Calculated properties

harmonic transition-state theory on RPBE//rev-vdW-DF2 gives the reaction AlCl3* → AlCl2* + Cl* on Al-terminated Al3Ta(110) precovered with 8.6 CH3O per nm² (1.4 nm² cell) (remark: the surface itself rearranges; the layer rearranges into a lower form than its reference; it may split as it lands; the saddle has no imaginary mode on a rigid slab; counts from the reactant's rearranged layer; the top may be too high, as its layer is in a higher form than the reactant's; may be too fast, as any rise to the separated fragments isn't counted; the reactant is unbound in this method, so this means little) a log10 of the rate constant of the forward reaction in s⁻¹ at 200 °C of -25.5, a log10 of the rate constant of the forward reaction in s⁻¹ at 300 °C of -19.3 and a log10 of the rate constant of the forward reaction in s⁻¹ at 400 °C of -14.9.
hybrid DFT (HSE06) predicts that the point defect C_O in α-alumina [R-3c] (net spin 0 μB at charge +6 and 1 μB at charge +5, in a metastable form at charge +5) (remark: it has rearranged away from the named sites; one charge is never the lowest (negative U); the same atoms are lower as another defect; an unsure charge correction; such energies were too low in their lab check) has a vertical photoluminescence energy for electron capture at charge +6 of 3.63 eV, a vertical photoionization energy for electron emission from charge state +5 of 7.29 eV, a vertical emission energy for radiative hole capture at charge state +5 of 0.82 eV and a vertical hole photoionization energy of the defect in charge state +6 of 4.49 eV.
PBEsol on HSE06 geometries predicts that the point defect Cr_Ga in gallium arsenide (charge 0, spin 3/2, about C3v symmetry, nucleus: Ga with 4 As at 2.45 to 2.47 Å, 3.99 Å from the atom with the most spin, mean of 6 alike) (remark: the isotropic part lacks core polarization) has a Fermi contact term for ⁶⁹Ga of 28.5 MHz and a ⁶⁹Ga anisotropic hyperfine parameter b (A∥ = a + 2b) of -0.05 MHz.
PBEsol on r2SCAN geometries gives the point defect Mn_N in Ta4N3 (tantalum nitride) [I4/mmm] (vacancy-ordered rock-salt structure, the lowest of the inequivalent sites) (remark: not checked against measurements) a defect formation energy of dissolved Mn, chemical potentials set by bulk Mn and N2 of 6.53 eV.
optB88-vdW//rev-vdW-DF2 predicts that the reaction SiCl2I2* → SiClI2* + Cl* on Si-terminated ZrSi2(021) (axes c < a < b) (remark: not checked against measurements) has a reaction energy at infinite separation of the adsorbed species of -1.55 eV.
r2SCAN+rVV10 predicts that the band of the antisymmetric Hf-O stretch of O bonded to three Hf and Mo (mixed with the Hf-F stretch of F bonded to Hf and Mo; one mode per cell) at the reacting site after the step MoF6 → MoF5* + F* on bare monoclinic HfO2(-111) (1.3 nm² cell) (remark: other bonds also changed, which the equation doesn't show; the product may have lower forms) has an average interatomic distance in the bonds that stretch of 2.265 Å and a bond-projected interatomic force constant in Cartesian coordinates of 0.9 eV/Å².
rev-vdW-DF2 gives the band of the in-plane vibration of H bonded to three Rh (the lower in wavenumber of 2 such; one mode per cell) at the reacting site before the step Br* + H* → HBr (earlier: HBr dissociates at a bond to H) on clean Rh(111) (1.0 nm² cell) (remark: such values missed their lab check in r2SCAN+rVV10) a harm. freq. of 717 cm⁻¹.
DFT (r2SCAN) gives an O atom (bonded to 3 Ga; 2.55 Å from the defect) at an O vacancy with one H 2.2 Å away (charge -1; as H on metal; the missing O was bonded to 1 In, 1 Ga and 1 Zn; the metals nearest to the vacant site are In at 1.6 Å, Ga at 1.7 Å, Zn at 2.5 Å, Zn at 2.7 Å and Ga at 3.7 Å) in am-InGaZnO4 (remark: not checked against measurements; a learned potential made the glass; metals trap two of the electrons, and in HSE06 such forms are almost never as stable as charge +1; without the cell's charged background, about 0.2 eV higher per unit of positive charge; with the core hole its sign may differ) a ΔEB(O 1s, initial state) with respect to the pristine-film O average of 0.40 eV and a ΔEB(O 1s, initial state) with respect to the same site in the defect-free cell of -0.34 eV.
HISS gives H_i-C_O in cubic indium oxide (net spin 1 μB at charge +2 and 0 μB at charge +1) (remark: it has rearranged away from the named sites; one charge is never the lowest (negative U); such values missed their lab check) a ΔE_rel at q = +2, initial geometry q = +1 of 1.10 eV, a Huang–Rhys factor in charge state +2, starting from the geometry of charge state +1 of 32, an accepting-mode phonon energy ħΩ for charge state +2, along the +2/+1 configuration coordinate of 31 meV, a ΔE_rel at q = +1, initial geometry q = +2 of 1.19 eV, a Huang–Rhys factor in charge state +1, starting from the geometry of charge state +2 of 31 and an accepting-mode phonon energy ħΩ for charge state +1, along the +2/+1 configuration coordinate of 34 meV.
LAK on r2SCAN geometries gives an O atom (bonded to 2 Ga and 1 Zn; 3.77 Å from the defect) at interstitial H (charge +1; as a hydroxyl; nearest metals Ga at 2.4 Å, Ga at 2.5 Å, Ga at 2.5 Å, Zn at 3.0 Å and Ga at 3.1 Å) in a-Ga-Zn-O (cation ratio Ga:Zn = 5:1) (remark: such values missed their lab check; a learned potential made the glass) a ¹⁷O C_Q of 5.90 MHz.
HSE06 on r2SCAN geometries gives an H atom (of a hydroxyl; nearest O at 0.969 and 2.36 Å; its O has Ga at 2.02 Å (which has 5 O), In at 2.17 Å (6 O), Zn at 2.23 Å (4 O)) at interstitial H (charge -1; as a hydroxyl; nearest metals Ga at 2.5 Å, Zn at 2.7 Å, In at 2.7 Å, Ga at 3.0 Å and In at 3.0 Å) in amorphous In-Ga-Zn-O (In:Ga:Zn = 1:4:1) (remark: such values missed their lab check, which had only other elements; a learned potential made the glass; it may ionize in a larger cell; metals trap two of the electrons, and in HSE06 such forms are almost never as stable as charge +1; includes a lasting rearrangement of the glass) a ²H NMR quadrupolar coupling parameter C_Q of 0.290 MHz and a quadrupolar asymmetry parameter ηQ of 0.01.
hybrid DFT (HSE06) gives the point defect Ir_Zn in zinc oxide (charge +1, spin 1, about Cs symmetry, nucleus: Ir with 5 O at 2.01 to 2.14 Å, part of the defect and with the most spin) a N↑ − N↓ in the atom's Voronoi cell of 1.420 electrons, a s contribution to the site's PAW-sphere spin magnetisation of 0.107 electrons, a p-orbital spin population in the atom's PAW sphere of 0.022 electrons, a d-projected spin magnetization within the atom's PAW sphere of 1.284 electrons and a f-electron spin density integrated over the atomic PAW sphere of 0.001 electrons.
ωB97M-V//ωB97X-D3(BJ) gives the gas-phase protolysis RhF6 + CH3SH → Rh(CH3S)F5 + HF (remark: this method missed its lab check on activation energies; DFT didn't confirm the whole path) a transition-state enthalpy at 298 K relative to the separated reactants, quartet path, step 2 of 2 of -224.0 kJ mol⁻¹.
r2SCAN+rVV10 predicts that the point defect Si_Te in Bi3SbTe6 [R-3m] (an ordered alloy, on the 6c site with 3 Bi neighbours at a mean 3.07 Å) has a Si–Te nearest-neighbour bond length for charge +4 of 2.59 Å, a Si displacement from the ideal lattice site, charge state +4 of 2.22 Å, a Si–Te nearest-neighbour bond length for charge 0 of 2.65 Å and a Si displacement from the ideal lattice site, charge state 0 of 0.21 Å.
HSE06-D3(BJ)//r2SCAN+rVV10 with a ωB97M-V cluster correction gives the etch step (*O)2SiF2 + CF3(g) → (*O)SiF2(CF3) + *O• (CF3• breaking the Si-O back bond, from the Si side; once the site has reacted with 1 HF) on non-crystalline SiO2 with 4.1 F atoms per square nanometre (at a site where one Si atom starts bonded to F at 1.56, F at 1.57, O at 1.60, O at 1.60 Å, 1.45 nm² cell) (remark: not checked against measurements; one patch of a glass that a learned potential made; one site of one small amorphous model; the surface is metastable, as it has a lower form) a binding energy of the reactant on the surface before reaction (negative if bound) of -0.19 eV and a reaction energy with the separated reactants as the zero of energy of 2.23 eV.
hybrid DFT (HSE06) predicts that the point defect Sn_Te in rhombohedral bismuth telluride [R-3m] (on the 6c site with 3 Bi + 2 Te neighbours at a mean 3.36 Å) (remark: spin-orbit coupling matters here, and is left out; a charge may not be stable; this method missed its lab check) has a (4+/0) transition level above the valence band of 0.30 eV, a (4+/0) transition level below the conduction band of 0.57 eV, a (0/-) acceptor level above the valence band of 0.49 eV, a (0/-) acceptor level below the conduction band of 0.37 eV, a (-/2-) double acceptor level above the valence band of 0.49 eV and a (-/2-) double acceptor level below the conduction band of 0.37 eV.